We ran AM05 on a neutral Sb vacancy in FePd5Sb [P4/mmm, No. 123] (28 atoms/cell) and found that its DOS within ~0.4 eV of E_F is 0.702 states/eV per atom, its total spin magnetic moment of the cell is 0.000 Bohr magnetons and its maximum local spin moment is 3.336 Bohr magnetons.
We ran PET-OMAD-S (machine-learned potential) on the (11-20) RhPtCu2 surface [R3m, No. 160] (8.0 Å thick) and found that its E_surf is 2.2 J/m^2.